Simulation summary

1. free-standing HfO2 slab (parent phase: polar orthorhombic Pca21, orientation: (110), cation layers: 8), polar axis ∥ c, adsorbate-free: r2SCAN+rVV10 (remark: not checked against measurements) mean d(M–O_2c) at the surface 2.00 Å, average Bader charge of 2-fold coordinated surface O -1.26 e, mean d(M–O_3c) at the surface 2.10 Å, average Bader charge of 3-fold coordinated surface O -1.31 e
2. free-standing ZrO2 slab (parent phase: polar orthorhombic Pca21, orientation: (101), cation layers: 8), c-axis polarization, per 37 Å² cell: 1 extra NH2⁻ on the positive side, 1 extra H⁺ on the negative side: r2SCAN+rVV10 (remark: not checked against measurements) average metal–oxygen bond distance for O bonded to 2 cations at the negatively poled surface 1.98 Å, mean atoms-in-molecules (AIM) charge per O atom bonded to 2 cations at the negative (P−) polar face -1.25 e, average metal–oxygen bond distance for O bonded to 3 cations at the negatively poled surface 2.15 Å, mean atoms-in-molecules (AIM) charge per O atom bonded to 3 cations at the negative (P−) polar face -1.32 e, mean bond length ⟨d⟩ between OH and its 2 cation neighbours on the face with negative bound charge 2.25 Å, mean Bader charge of μ_2-OH on the face at the negative end of the polarization -0.72 e
3. free-standing Hf0.5Zr0.5O2 slab (parent phase: polar orthorhombic Pca21, orientation: (111), cation layers: 2), polar axis: c, ordering: alternate Hf/Zr planes, supercell: 1×2, O²⁻ transferred from negative to positive face: 1 per 91 Å²: r2SCAN+rVV10 (remark: not checked against measurements; it may have no barrier to the lower form; only metastable) mean bond length of oxygen with 2 cation neighbours on the positively polarised face 2.03 Å, avg. Bader charge of O (CN = 2, +P surface) -1.27 e, mean bond length of oxygen with 3 cation neighbours on the positively polarised face 2.15 Å, avg. Bader charge of O (CN = 3, +P surface) -1.32 e, mean bond length of oxygen with 4 cation neighbours on the positively polarised face 2.21 Å, avg. Bader charge of O (CN = 4, +P surface) -1.34 e